Relaxed structures from a DFT study of an adlayer of NiCp on Al-terminated NiAl(100)

They can include metastable forms and reference structures, such as a clean host or a free molecule. Learned potentials proposed many of the starting structures, and made any amorphous part.

A slab (Al72C30H30Ni60), relaxed in rev-vdW-DF2 with the first 72 atoms held:
192
Lattice="12.2214 0 0 0 12.2214 0 0 0 27.5" pbc="T T F"
Al 2.037 0 6
Al 6.111 0 6
Al 10.184 0 6
Al 0 2.037 6
Al 4.074 2.037 6
Al 8.148 2.037 6
Al 2.037 4.074 6
Al 6.111 4.074 6
Al 10.184 4.074 6
Al 0 6.111 6
Al 4.074 6.111 6
Al 8.148 6.111 6
Al 2.037 8.148 6
Al 6.111 8.148 6
Al 10.184 8.148 6
Al 0 10.184 6
Al 4.074 10.184 6
Al 8.148 10.184 6
Ni 0 0 7.44
Ni 4.074 0 7.44
Ni 8.148 0 7.44
Ni 2.037 2.037 7.44
Ni 6.111 2.037 7.44
Ni 10.184 2.037 7.44
Ni 0 4.074 7.44
Ni 4.074 4.074 7.44
Ni 8.148 4.074 7.44
Ni 2.037 6.111 7.44
Ni 6.111 6.111 7.44
Ni 10.184 6.111 7.44
Ni 0 8.148 7.44
Ni 4.074 8.148 7.44
Ni 8.148 8.148 7.44
Ni 2.037 10.184 7.44
Ni 6.111 10.184 7.44
Ni 10.184 10.184 7.44
Al 2.037 0 8.881
Al 6.111 0 8.881
Al 10.184 0 8.881
Al 0 2.037 8.881
Al 4.074 2.037 8.881
Al 8.148 2.037 8.881
Al 2.037 4.074 8.881
Al 6.111 4.074 8.881
Al 10.184 4.074 8.881
Al 0 6.111 8.881
Al 4.074 6.111 8.881
Al 8.148 6.111 8.881
Al 2.037 8.148 8.881
Al 6.111 8.148 8.881
Al 10.184 8.148 8.881
Al 0 10.184 8.881
Al 4.074 10.184 8.881
Al 8.148 10.184 8.881
Ni 0 0 10.321
Ni 4.074 0 10.321
Ni 8.148 0 10.321
Ni 2.037 2.037 10.321
Ni 6.111 2.037 10.321
Ni 10.184 2.037 10.321
Ni 0 4.074 10.321
Ni 4.074 4.074 10.321
Ni 8.148 4.074 10.321
Ni 2.037 6.111 10.321
Ni 6.111 6.111 10.321
Ni 10.184 6.111 10.321
Ni 0 8.148 10.321
Ni 4.074 8.148 10.321
Ni 8.148 8.148 10.321
Ni 2.037 10.184 10.321
Ni 6.111 10.184 10.321
Ni 10.184 10.184 10.321
Al 4.072 6.114 11.747
Al 2.049 0.002 11.76
Al 0.001 2.031 11.755
Al 4.071 2.029 11.766
Al 8.138 2.043 11.768
Al 2.042 4.067 11.765
Al 6.118 4.072 11.759
Al 10.179 4.085 11.754
Al 8.142 6.11 11.784
Al 12.202 6.119 11.752
Al 2.025 8.169 11.772
Al 6.109 8.153 11.798
Al 10.186 8.15 11.784
Al 0.006 10.165 11.77
Al 4.087 10.177 11.785
Al 8.145 10.191 11.783
Al 6.118 12.209 11.778
Al 10.181 12.217 11.771
Ni 2.016 6.162 13.108
Ni 8.144 0.028 13.212
Ni 6.145 2.003 13.215
Ni 10.114 2.052 13.193
Ni 0.008 4.08 13.159
Ni 4.078 4.07 13.192
Ni 4.044 8.145 13.236
Ni 8.163 8.163 13.21
Ni 2.087 10.148 13.242
Ni 0.006 12.196 13.175
Ni 4.115 12.193 13.22
Ni 8.169 4.062 13.252
Ni 6.015 6.08 13.3
Ni 10.223 6.101 13.322
Ni 12.198 8.107 13.29
Ni 6.082 10.222 13.299
Ni 10.217 10.215 13.332
Ni 2.036 2.08 13.382
Al 12.171 2.044 14.521
Al 2.059 12.206 14.516
Al 10.189 0.061 14.635
Al 4.109 2.009 14.56
Al 6.131 4.049 14.555
Al 2.03 4.135 14.629
Al 10.211 4.051 14.58
Al 0.089 6.055 14.628
Al 3.958 6.12 14.595
Al 8.1 6.133 14.575
Al 6.085 8.116 14.633
Al 0.032 10.165 14.58
Al 8.176 10.224 14.589
Al 10.155 8.148 14.664
Al 6.127 0.033 14.758
Al 8.136 2.004 14.777
Al 2.03 8.151 14.755
Al 4.082 10.16 14.769
Ni 8.14 8.171 15.971
Ni 6.245 10.106 16.02
Ni 10.322 2.059 16.078
Ni 5.973 2.212 16.103
Ni 1.938 10.366 16.061
Ni 2.048 6.01 16.194
H 10.877 7.308 16.417
H 1.007 0.829 16.605
H 4.389 4.507 16.576
H 9.014 5.492 16.853
C 9.965 7.541 17.023
C 1.285 12.088 17.03
C 4.901 3.698 17.082
H 11.522 11.023 17.135
H 3.26 2.178 17.208
H 10.967 4.64 17.192
C 0.368 11.023 17.349
C 4.298 2.438 17.401
C 10.75 3.605 17.43
H 3.438 0.139 17.516
C 9.25 6.346 17.484
H 2.943 8.327 17.526
H 7.096 0.063 17.62
H 0.571 2.695 17.598
H 8.528 3.608 17.641
H 8.984 10.39 17.593
C 2.543 11.761 17.613
C 11.713 2.571 17.655
C 9.458 3.067 17.709
C 6.185 3.747 17.686
H 6.843 4.615 17.664
C 2.554 7.338 17.731
C 7.915 10.208 17.651
C 6.921 11.218 17.7
H 0.31 7.613 17.768
C 7.285 8.923 17.82
C 3.336 6.167 17.938
C 1.176 6.972 17.854
C 5.87 9.181 17.936
C 5.659 10.584 17.926
H 4.422 6.13 17.96
C 11.007 1.415 18.093
C 9.621 1.708 18.104
H 5.117 8.422 18.134
H 4.721 11.084 18.088
C 5.226 1.725 18.218
C 2.445 5.085 18.204
C 1.121 5.587 18.163
H 7.74 8.027 18.241
C 10.249 8.29 18.239
C 1.062 10.103 18.179
H 10.773 9.24 18.282
C 2.397 10.54 18.323
H 11.453 0.483 18.415
H 8.84 1.011 18.389
C 6.38 2.522 18.386
H 0.224 5.027 18.395
H 2.73 4.068 18.451
H 5.063 0.769 18.702
H 0.638 9.237 18.667
C 9.082 6.418 18.858
H 3.159 10.034 18.909
H 7.236 2.264 18.999
C 9.701 7.625 19.319
H 8.572 5.687 19.484
H 9.714 7.97 20.353

A slab (Al72C30H30Ni60), relaxed in rev-vdW-DF2 with the first 72 atoms held:
192
Lattice="12.2214 0 0 0 12.2214 0 0 0 27.5" pbc="T T F"
Al 2.037 0 6
Al 6.111 0 6
Al 10.184 0 6
Al 0 2.037 6
Al 4.074 2.037 6
Al 8.148 2.037 6
Al 2.037 4.074 6
Al 6.111 4.074 6
Al 10.184 4.074 6
Al 0 6.111 6
Al 4.074 6.111 6
Al 8.148 6.111 6
Al 2.037 8.148 6
Al 6.111 8.148 6
Al 10.184 8.148 6
Al 0 10.184 6
Al 4.074 10.184 6
Al 8.148 10.184 6
Ni 0 0 7.44
Ni 4.074 0 7.44
Ni 8.148 0 7.44
Ni 2.037 2.037 7.44
Ni 6.111 2.037 7.44
Ni 10.184 2.037 7.44
Ni 0 4.074 7.44
Ni 4.074 4.074 7.44
Ni 8.148 4.074 7.44
Ni 2.037 6.111 7.44
Ni 6.111 6.111 7.44
Ni 10.184 6.111 7.44
Ni 0 8.148 7.44
Ni 4.074 8.148 7.44
Ni 8.148 8.148 7.44
Ni 2.037 10.184 7.44
Ni 6.111 10.184 7.44
Ni 10.184 10.184 7.44
Al 2.037 0 8.881
Al 6.111 0 8.881
Al 10.184 0 8.881
Al 0 2.037 8.881
Al 4.074 2.037 8.881
Al 8.148 2.037 8.881
Al 2.037 4.074 8.881
Al 6.111 4.074 8.881
Al 10.184 4.074 8.881
Al 0 6.111 8.881
Al 4.074 6.111 8.881
Al 8.148 6.111 8.881
Al 2.037 8.148 8.881
Al 6.111 8.148 8.881
Al 10.184 8.148 8.881
Al 0 10.184 8.881
Al 4.074 10.184 8.881
Al 8.148 10.184 8.881
Ni 0 0 10.321
Ni 4.074 0 10.321
Ni 8.148 0 10.321
Ni 2.037 2.037 10.321
Ni 6.111 2.037 10.321
Ni 10.184 2.037 10.321
Ni 0 4.074 10.321
Ni 4.074 4.074 10.321
Ni 8.148 4.074 10.321
Ni 2.037 6.111 10.321
Ni 6.111 6.111 10.321
Ni 10.184 6.111 10.321
Ni 0 8.148 10.321
Ni 4.074 8.148 10.321
Ni 8.148 8.148 10.321
Ni 2.037 10.184 10.321
Ni 6.111 10.184 10.321
Ni 10.184 10.184 10.321
Al 6.107 8.137 11.742
Al 12.218 10.194 11.741
Al 2.042 0.025 11.76
Al 6.104 0.002 11.772
Al 10.165 0.012 11.77
Al 8.149 2.026 11.801
Al 4.067 2.055 11.789
Al 12.214 2.058 11.776
Al 2.038 4.085 11.801
Al 6.103 4.052 11.776
Al 10.178 4.054 11.789
Al 4.054 6.097 11.771
Al 8.152 6.084 11.761
Al 12.215 6.108 11.772
Al 2.047 8.136 11.756
Al 10.197 8.132 11.765
Al 4.086 10.199 11.764
Al 8.158 10.195 11.755
Ni 8.168 8.126 13.126
Ni 2.058 10.204 13.126
Ni 12.213 0.037 13.199
Ni 4.062 0.067 13.231
Ni 6.101 2.01 13.242
Ni 12.211 4.099 13.243
Ni 10.172 6.041 13.231
Ni 6.103 6.073 13.202
Ni 12.216 8.162 13.213
Ni 6.106 10.168 13.211
Ni 2.029 2.032 13.271
Ni 10.18 2.059 13.288
Ni 4.069 4.047 13.289
Ni 8.14 4.077 13.272
Ni 1.97 6.148 13.322
Ni 4.124 8.158 13.291
Ni 10.237 10.17 13.289
Ni 8.082 12.185 13.32
Al 4.063 6.127 14.544
Al 10.175 12.2 14.543
Al 0.008 2.076 14.641
Al 6.119 4.032 14.64
Al 8.135 6.121 14.622
Al 6.178 8.106 14.559
Al 10.171 8.125 14.607
Al 2.033 8.214 14.566
Al 8.146 10.117 14.561
Al 0.069 10.224 14.557
Al 4.062 10.203 14.602
Al 2.023 12.21 14.62
Al 8.13 2.041 14.676
Al 2.018 4.067 14.674
Al 12.159 6.126 14.651
Al 6.05 12.204 14.651
Al 4.065 2.059 14.764
Al 10.175 4.046 14.764
Ni 8.106 8.211 15.955
Ni 2.002 10.125 15.958
Ni 10.223 1.834 16.065
Ni 4.109 4.265 16.061
Ni 10.14 6.199 16.096
Ni 4.028 12.124 16.091
H 1.332 7.579 16.665
H 5.461 9.056 16.683
H 11.554 9.288 16.7
H 7.46 10.759 16.672
H 3.826 7.17 16.818
H 9.931 11.147 16.813
H 0.117 0.1 17.115
H 6.229 5.983 17.121
C 3.991 6.13 17.107
C 10.101 12.185 17.104
C 1.402 8.536 17.215
C 7.525 9.799 17.216
C 6.353 8.934 17.307
C 0.22 9.384 17.334
C 11.383 0.555 17.363
C 5.271 5.532 17.365
H 2.376 1.699 17.533
H 8.527 4.355 17.518
H 8.032 0.683 17.644
C 9.104 0.861 17.628
H 11.236 4.13 17.643
C 2.989 5.235 17.624
H 1.918 5.418 17.637
C 3.098 0.9 17.681
H 5.08 1.962 17.672
C 10.664 5.042 17.741
C 9.238 5.163 17.676
C 4.521 1.041 17.756
C 8.906 6.54 17.894
C 2.785 11.736 17.881
C 11.177 1.781 18.046
C 5.057 4.303 18.041
C 11.207 6.342 17.974
C 5.083 11.969 17.975
H 0.031 6.592 18.13
H 7.911 6.939 18.067
C 10.127 7.256 18.071
C 4.018 11.037 18.055
H 1.796 11.325 18.062
H 6.131 11.733 18.131
C 9.773 1.965 18.219
C 3.652 4.123 18.208
H 10.21 8.312 18.293
H 4.115 9.98 18.267
H 11.968 2.43 18.414
H 5.845 3.65 18.407
C 2.026 8.541 18.517
C 8.14 9.777 18.52
C 6.298 8.423 18.625
H 9.3 2.785 18.748
H 3.173 3.302 18.73
C 0.171 9.876 18.655
H 2.922 7.99 18.793
H 9.03 10.332 18.811
H 5.54 7.745 19.016
H 11.633 10.543 19.062
C 7.393 8.94 19.352
C 1.28 9.358 19.367
H 7.636 8.696 20.386
H 1.527 9.587 20.403

A slab (Al72C30H30Ni60), relaxed in rev-vdW-DF2 with the first 72 atoms held:
192
Lattice="12.2214 0 0 0 12.2214 0 0 0 27.5" pbc="T T F"
Al 2.037 0 6
Al 6.111 0 6
Al 10.184 0 6
Al 0 2.037 6
Al 4.074 2.037 6
Al 8.148 2.037 6
Al 2.037 4.074 6
Al 6.111 4.074 6
Al 10.184 4.074 6
Al 0 6.111 6
Al 4.074 6.111 6
Al 8.148 6.111 6
Al 2.037 8.148 6
Al 6.111 8.148 6
Al 10.184 8.148 6
Al 0 10.184 6
Al 4.074 10.184 6
Al 8.148 10.184 6
Ni 0 0 7.44
Ni 4.074 0 7.44
Ni 8.148 0 7.44
Ni 2.037 2.037 7.44
Ni 6.111 2.037 7.44
Ni 10.184 2.037 7.44
Ni 0 4.074 7.44
Ni 4.074 4.074 7.44
Ni 8.148 4.074 7.44
Ni 2.037 6.111 7.44
Ni 6.111 6.111 7.44
Ni 10.184 6.111 7.44
Ni 0 8.148 7.44
Ni 4.074 8.148 7.44
Ni 8.148 8.148 7.44
Ni 2.037 10.184 7.44
Ni 6.111 10.184 7.44
Ni 10.184 10.184 7.44
Al 2.037 0 8.881
Al 6.111 0 8.881
Al 10.184 0 8.881
Al 0 2.037 8.881
Al 4.074 2.037 8.881
Al 8.148 2.037 8.881
Al 2.037 4.074 8.881
Al 6.111 4.074 8.881
Al 10.184 4.074 8.881
Al 0 6.111 8.881
Al 4.074 6.111 8.881
Al 8.148 6.111 8.881
Al 2.037 8.148 8.881
Al 6.111 8.148 8.881
Al 10.184 8.148 8.881
Al 0 10.184 8.881
Al 4.074 10.184 8.881
Al 8.148 10.184 8.881
Ni 0 0 10.321
Ni 4.074 0 10.321
Ni 8.148 0 10.321
Ni 2.037 2.037 10.321
Ni 6.111 2.037 10.321
Ni 10.184 2.037 10.321
Ni 0 4.074 10.321
Ni 4.074 4.074 10.321
Ni 8.148 4.074 10.321
Ni 2.037 6.111 10.321
Ni 6.111 6.111 10.321
Ni 10.184 6.111 10.321
Ni 0 8.148 10.321
Ni 4.074 8.148 10.321
Ni 8.148 8.148 10.321
Ni 2.037 10.184 10.321
Ni 6.111 10.184 10.321
Ni 10.184 10.184 10.321
Al 6.109 8.137 11.742
Al 12.219 10.194 11.742
Al 2.043 0.026 11.761
Al 6.106 0.003 11.772
Al 10.166 0.012 11.77
Al 8.15 2.026 11.802
Al 4.069 2.056 11.789
Al 12.215 2.058 11.776
Al 2.039 4.084 11.802
Al 6.105 4.053 11.777
Al 10.18 4.055 11.789
Al 4.055 6.098 11.771
Al 8.154 6.085 11.761
Al 12.216 6.108 11.772
Al 2.048 8.137 11.756
Al 10.198 8.132 11.765
Al 4.088 10.2 11.765
Al 8.159 10.195 11.755
Ni 8.171 8.127 13.126
Ni 2.061 10.205 13.126
Ni 12.217 0.037 13.199
Ni 4.065 0.068 13.232
Ni 6.104 2.011 13.244
Ni 12.214 4.099 13.244
Ni 10.175 6.043 13.232
Ni 6.106 6.074 13.201
Ni 12.218 8.162 13.212
Ni 6.108 10.169 13.211
Ni 2.032 2.032 13.273
Ni 10.182 2.06 13.288
Ni 4.072 4.049 13.289
Ni 8.143 4.078 13.274
Ni 1.973 6.148 13.322
Ni 4.127 8.16 13.291
Ni 10.239 10.171 13.291
Ni 8.086 12.186 13.32
Al 4.066 6.13 14.543
Al 10.178 12.201 14.544
Al 0.012 2.076 14.64
Al 6.123 4.034 14.64
Al 8.139 6.123 14.624
Al 6.182 8.109 14.558
Al 10.174 8.126 14.61
Al 2.036 8.214 14.564
Al 8.148 10.118 14.561
Al 0.073 10.223 14.557
Al 4.065 10.205 14.607
Al 2.028 12.208 14.623
Al 8.134 2.041 14.679
Al 2.022 4.069 14.677
Al 12.163 6.127 14.651
Al 6.054 12.205 14.65
Al 4.068 2.062 14.764
Al 10.178 4.046 14.764
Ni 8.107 8.213 15.96
Ni 2.002 10.121 15.96
Ni 10.232 1.834 16.067
Ni 4.118 4.272 16.064
Ni 10.147 6.2 16.097
Ni 4.037 12.13 16.094
H 1.362 7.576 16.679
H 5.484 9.066 16.709
H 11.582 9.281 16.721
H 7.487 10.765 16.682
H 3.838 7.179 16.811
H 9.945 11.149 16.813
H 0.135 0.098 17.099
H 6.244 5.998 17.103
C 4.007 6.141 17.102
C 10.119 12.186 17.105
C 1.432 8.534 17.226
C 7.551 9.806 17.227
C 6.381 8.942 17.325
C 0.255 9.387 17.344
C 11.403 0.554 17.355
C 5.288 5.546 17.356
H 2.417 1.732 17.537
H 8.552 4.349 17.531
C 9.127 0.862 17.64
H 5.124 1.983 17.64
H 11.262 4.125 17.626
C 3.009 5.247 17.632
H 8.055 0.685 17.664
C 3.137 0.93 17.685
C 4.562 1.065 17.739
C 10.691 5.037 17.732
C 9.264 5.157 17.684
H 1.937 5.427 17.652
C 8.934 6.533 17.907
C 2.821 11.771 17.899
C 11.204 1.779 18.042
C 5.081 4.321 18.041
C 11.235 6.336 17.963
C 5.12 11.992 17.963
H 0.06 6.586 18.108
H 7.94 6.932 18.085
C 10.156 7.25 18.072
C 4.051 11.066 18.063
H 1.83 11.363 18.08
H 6.168 11.752 18.108
C 9.802 1.964 18.227
C 3.678 4.14 18.219
H 10.241 8.306 18.295
H 4.146 10.01 18.28
H 11.999 2.426 18.404
H 5.873 3.671 18.405
C 2.067 8.551 18.521
C 8.178 9.78 18.525
C 6.335 8.428 18.643
H 3.204 3.321 18.749
C 0.217 9.89 18.663
H 9.334 2.783 18.762
H 2.966 8.001 18.794
H 9.072 10.332 18.81
H 5.582 7.748 19.038
H 11.684 10.562 19.07
C 7.437 8.942 19.362
C 1.329 9.375 19.37
H 7.689 8.696 20.393
H 1.586 9.614 20.402

A slab (Al72C35H35Ni61), relaxed in rev-vdW-DF2 with the first 72 atoms held:
203
Lattice="12.2214 0 0 0 12.2214 0 0 0 27.5" pbc="T T F"
Al 2.037 0 6
Al 6.111 0 6
Al 10.184 0 6
Al 0 2.037 6
Al 4.074 2.037 6
Al 8.148 2.037 6
Al 2.037 4.074 6
Al 6.111 4.074 6
Al 10.184 4.074 6
Al 0 6.111 6
Al 4.074 6.111 6
Al 8.148 6.111 6
Al 2.037 8.148 6
Al 6.111 8.148 6
Al 10.184 8.148 6
Al 0 10.184 6
Al 4.074 10.184 6
Al 8.148 10.184 6
Ni 0 0 7.44
Ni 4.074 0 7.44
Ni 8.148 0 7.44
Ni 2.037 2.037 7.44
Ni 6.111 2.037 7.44
Ni 10.184 2.037 7.44
Ni 0 4.074 7.44
Ni 4.074 4.074 7.44
Ni 8.148 4.074 7.44
Ni 2.037 6.111 7.44
Ni 6.111 6.111 7.44
Ni 10.184 6.111 7.44
Ni 0 8.148 7.44
Ni 4.074 8.148 7.44
Ni 8.148 8.148 7.44
Ni 2.037 10.184 7.44
Ni 6.111 10.184 7.44
Ni 10.184 10.184 7.44
Al 2.037 0 8.881
Al 6.111 0 8.881
Al 10.184 0 8.881
Al 0 2.037 8.881
Al 4.074 2.037 8.881
Al 8.148 2.037 8.881
Al 2.037 4.074 8.881
Al 6.111 4.074 8.881
Al 10.184 4.074 8.881
Al 0 6.111 8.881
Al 4.074 6.111 8.881
Al 8.148 6.111 8.881
Al 2.037 8.148 8.881
Al 6.111 8.148 8.881
Al 10.184 8.148 8.881
Al 0 10.184 8.881
Al 4.074 10.184 8.881
Al 8.148 10.184 8.881
Ni 0 0 10.321
Ni 4.074 0 10.321
Ni 8.148 0 10.321
Ni 2.037 2.037 10.321
Ni 6.111 2.037 10.321
Ni 10.184 2.037 10.321
Ni 0 4.074 10.321
Ni 4.074 4.074 10.321
Ni 8.148 4.074 10.321
Ni 2.037 6.111 10.321
Ni 6.111 6.111 10.321
Ni 10.184 6.111 10.321
Ni 0 8.148 10.321
Ni 4.074 8.148 10.321
Ni 8.148 8.148 10.321
Ni 2.037 10.184 10.321
Ni 6.111 10.184 10.321
Ni 10.184 10.184 10.321
Al 4.092 2.015 11.749
Al 2.014 4.094 11.75
Al 10.202 0.02 11.767
Al 8.156 2.042 11.772
Al 12.207 2.045 11.763
Al 6.107 4.059 11.763
Al 10.175 4.087 11.779
Al 4.058 6.108 11.767
Al 8.127 6.109 11.785
Al 12.214 6.12 11.768
Al 6.107 8.128 11.784
Al 2.041 8.155 11.776
Al 10.183 8.152 11.754
Al 0.02 10.201 11.768
Al 4.085 10.172 11.78
Al 8.152 10.182 11.753
Al 2.043 12.207 11.763
Al 6.119 12.213 11.764
Ni 2.051 2.052 13.053
Ni 4.019 4.022 13.147
Ni 6.082 6.085 13.246
Ni 10.159 6.172 13.176
Ni 8.185 8.186 13.221
Ni 12.198 8.173 13.186
Ni 6.169 10.163 13.171
Ni 10.15 10.152 13.178
Ni 8.172 12.199 13.178
Ni 0.014 0.017 13.286
Ni 4.111 0.021 13.264
Ni 6.078 1.969 13.267
Ni 10.245 2.105 13.324
Ni 0.025 4.113 13.266
Ni 8.095 4.07 13.324
Ni 1.973 6.076 13.278
Ni 4.067 8.087 13.334
Ni 2.106 10.244 13.326
Al 8.138 2.004 14.543
Al 2.071 0.111 14.617
Al 0.109 2.073 14.617
Al 6.019 4.013 14.573
Al 10.188 4.178 14.603
Al 4.02 6.016 14.596
Al 8.126 6.136 14.643
Al 2.003 8.139 14.551
Al 6.135 8.136 14.636
Al 4.177 10.186 14.608
Al 12.18 10.198 14.564
Al 10.193 12.182 14.565
Al 3.994 2.031 14.702
Al 2.035 3.992 14.707
Al 12.161 6.18 14.66
Al 10.183 8.189 14.743
Al 8.188 10.189 14.741
Al 6.179 12.163 14.656
Ni 8.282 0.105 16.048
Ni 4.118 4.104 15.995
Ni 10.141 6.084 15.995
Ni 0.098 8.29 16.049
Ni 6.087 10.151 15.996
Ni 8.047 8.06 16.149
Ni 1.938 1.941 16.286
H 8.428 2.988 16.635
H 10.534 3.521 16.673
H 2.975 8.399 16.674
H 3.515 10.559 16.658
H 10.724 1.515 16.758
H 6.67 4.639 16.837
H 4.913 6.609 16.753
H 1.534 10.722 16.752
C 8.518 1.951 16.963
C 1.936 8.512 16.99
H 4.971 0.425 17.098
C 9.749 1.216 17.128
H 0.388 4.984 17.13
C 1.218 9.755 17.129
C 4.448 10.468 17.248
C 10.434 4.453 17.261
C 5.697 4.592 17.343
C 4.714 5.666 17.279
H 0.097 0.114 17.577
C 7.517 1.256 17.713
C 11.705 4.989 17.734
C 1.208 7.529 17.735
H 9.702 9.69 17.738
C 4.974 11.748 17.712
C 0.852 0.868 17.78
H 6.487 1.573 17.803
H 1.504 6.495 17.845
C 8.932 8.936 17.832
C 9.141 7.522 17.923
C 7.524 9.179 17.927
C 9.489 0.119 17.986
C 2.241 0.627 17.982
C 0.616 2.259 17.968
H 11.873 2.745 17.995
C 7.859 6.904 18.031
H 10.092 7.011 18.047
C 6.877 7.912 18.036
C 0.097 9.521 17.963
H 2.723 11.882 18.021
H 7.035 10.141 18.051
H 7.682 5.847 18.159
H 5.817 7.764 18.173
C 8.124 0.147 18.349
C 2.866 1.874 18.262
C 1.863 2.882 18.254
C 0.096 8.159 18.341
H 11.612 10.274 18.291
H 10.225 11.628 18.34
H 3.914 2.028 18.486
H 2.02 3.932 18.473
H 8.589 3.958 18.514
C 9.6 4.354 18.46
C 3.999 5.641 18.521
H 3.946 8.64 18.522
C 4.34 9.65 18.458
C 5.543 3.963 18.616
H 3.222 6.337 18.822
H 6.154 3.153 19.008
H 11.601 7.682 18.998
H 7.63 11.673 19.015
C 11.615 5.233 19.094
C 5.204 11.676 19.074
C 4.513 4.61 19.318
C 10.308 4.851 19.534
C 4.823 10.373 19.527
H 5.574 0.258 19.712
H 0.187 5.615 19.737
H 4.153 4.335 20.309
H 9.932 4.942 20.553
H 4.904 10.011 20.552

A slab (Al72C35H35Ni61), relaxed in rev-vdW-DF2 with the first 72 atoms held:
203
Lattice="12.2214 0 0 0 12.2214 0 0 0 27.5" pbc="T T F"
Al 2.037 0 6
Al 6.111 0 6
Al 10.184 0 6
Al 0 2.037 6
Al 4.074 2.037 6
Al 8.148 2.037 6
Al 2.037 4.074 6
Al 6.111 4.074 6
Al 10.184 4.074 6
Al 0 6.111 6
Al 4.074 6.111 6
Al 8.148 6.111 6
Al 2.037 8.148 6
Al 6.111 8.148 6
Al 10.184 8.148 6
Al 0 10.184 6
Al 4.074 10.184 6
Al 8.148 10.184 6
Ni 0 0 7.44
Ni 4.074 0 7.44
Ni 8.148 0 7.44
Ni 2.037 2.037 7.44
Ni 6.111 2.037 7.44
Ni 10.184 2.037 7.44
Ni 0 4.074 7.44
Ni 4.074 4.074 7.44
Ni 8.148 4.074 7.44
Ni 2.037 6.111 7.44
Ni 6.111 6.111 7.44
Ni 10.184 6.111 7.44
Ni 0 8.148 7.44
Ni 4.074 8.148 7.44
Ni 8.148 8.148 7.44
Ni 2.037 10.184 7.44
Ni 6.111 10.184 7.44
Ni 10.184 10.184 7.44
Al 2.037 0 8.881
Al 6.111 0 8.881
Al 10.184 0 8.881
Al 0 2.037 8.881
Al 4.074 2.037 8.881
Al 8.148 2.037 8.881
Al 2.037 4.074 8.881
Al 6.111 4.074 8.881
Al 10.184 4.074 8.881
Al 0 6.111 8.881
Al 4.074 6.111 8.881
Al 8.148 6.111 8.881
Al 2.037 8.148 8.881
Al 6.111 8.148 8.881
Al 10.184 8.148 8.881
Al 0 10.184 8.881
Al 4.074 10.184 8.881
Al 8.148 10.184 8.881
Ni 0 0 10.321
Ni 4.074 0 10.321
Ni 8.148 0 10.321
Ni 2.037 2.037 10.321
Ni 6.111 2.037 10.321
Ni 10.184 2.037 10.321
Ni 0 4.074 10.321
Ni 4.074 4.074 10.321
Ni 8.148 4.074 10.321
Ni 2.037 6.111 10.321
Ni 6.111 6.111 10.321
Ni 10.184 6.111 10.321
Ni 0 8.148 10.321
Ni 4.074 8.148 10.321
Ni 8.148 8.148 10.321
Ni 2.037 10.184 10.321
Ni 6.111 10.184 10.321
Ni 10.184 10.184 10.321
Al 0.002 6.118 11.748
Al 10.198 8.157 11.747
Al 2.026 0.003 11.767
Al 10.189 0.019 11.78
Al 4.069 2.032 11.76
Al 8.167 2.046 11.777
Al 12.216 2.045 11.79
Al 2.027 4.065 11.782
Al 6.111 4.066 11.769
Al 10.172 4.062 11.781
Al 4.074 6.099 11.775
Al 8.135 6.099 11.756
Al 6.107 8.144 11.768
Al 2.059 8.157 11.769
Al 0.01 10.2 11.763
Al 4.073 10.166 11.782
Al 8.147 10.192 11.758
Al 6.106 12.208 11.756
Ni 8.177 8.14 13.098
Ni 0.015 0.007 13.212
Ni 4.029 0.034 13.18
Ni 6.104 2.02 13.186
Ni 4.065 4.014 13.18
Ni 12.207 4.098 13.218
Ni 10.148 6.16 13.158
Ni 12.218 8.194 13.208
Ni 10.217 10.145 13.198
Ni 2.009 10.241 13.246
Ni 8.136 12.213 13.218
Ni 2.079 1.983 13.26
Ni 8.098 4.118 13.283
Ni 2.01 6.119 13.296
Ni 6.148 6.073 13.261
Ni 4.15 8.076 13.326
Ni 6.128 10.179 13.296
Ni 10.215 2.054 13.427
Al 12.157 6.165 14.544
Al 2.033 8.172 14.524
Al 6.06 0 14.57
Al 0.055 2.04 14.632
Al 8.125 2.05 14.56
Al 2.024 4.074 14.629
Al 10.164 4.159 14.607
Al 4.096 6.011 14.603
Al 6.225 8.113 14.611
Al 8.188 10.129 14.595
Al 4.085 10.231 14.562
Al 10.196 12.158 14.597
Al 4.097 2.002 14.743
Al 6.062 4.014 14.67
Al 8.172 6.183 14.704
Al 10.174 8.168 14.721
Al 12.219 10.21 14.705
Al 2.025 12.218 14.778
Ni 4.024 4.112 16.008
Ni 10.264 6.069 15.99
Ni 2.175 10.074 16.018
Ni 6.244 1.903 16.057
Ni 1.972 2.147 16.113
Ni 10.154 10.253 16.059
Ni 8.105 8.227 16.22
H 2.335 7.194 16.591
H 11.272 3.663 16.733
H 4.402 6.705 16.665
H 7.918 11.839 16.714
H 9.122 2.04 16.775
H 4.591 8.71 16.823
H 0.582 5.809 16.944
C 2.388 8.232 16.926
H 10.676 0.873 16.991
C 8.091 1.825 17.049
C 7.48 0.525 17.114
H 6.478 5.253 17.152
C 3.597 8.985 17.156
H 12.15 10.924 17.153
C 10.95 4.561 17.273
C 4.304 5.781 17.264
C 11.825 5.716 17.427
H 6.295 10.134 17.414
C 1.336 8.898 17.636
C 7.038 9.377 17.65
H 3.801 0.68 17.689
H 0.3 8.576 17.654
C 11.237 11.057 17.731
C 10.566 0.114 17.767
C 1.593 0.995 17.834
C 2.965 1.361 17.786
C 7.258 2.718 17.793
C 5.57 5.25 17.751
H 1.188 12.219 17.81
C 6.295 0.64 17.887
C 3.046 2.791 17.896
H 5.804 7.524 17.923
C 6.775 7.999 17.883
C 8.431 9.614 17.881
C 0.818 2.184 17.957
C 1.708 3.283 17.99
H 7.484 3.759 17.971
C 3.278 10.071 18.009
H 8.875 10.595 18.024
H 11.967 2.221 18.102
H 3.943 3.373 18.091
H 1.431 4.318 18.132
H 5.637 12.039 18.15
C 8.009 7.363 18.208
C 9.023 8.353 18.209
C 6.168 1.986 18.317
C 1.9 10.002 18.322
H 10.062 8.182 18.448
H 3.979 10.802 18.399
C 10.17 4.478 18.474
C 3.451 5.87 18.451
H 2.435 6.252 18.494
H 8.148 6.317 18.461
H 9.447 3.7 18.702
C 11.556 6.276 18.709
C 9.956 0.268 19.01
H 5.39 2.382 18.959
C 11.08 10.494 19.049
H 1.364 10.666 18.991
C 5.461 4.992 19.107
H 12.079 7.118 19.159
H 9.353 1.112 19.342
C 10.549 5.517 19.332
H 11.489 9.551 19.405
C 4.147 5.37 19.532
H 6.241 4.595 19.758
C 10.29 11.352 19.803
H 10.12 5.721 20.313
H 3.756 5.267 20.543
H 9.966 11.184 20.83
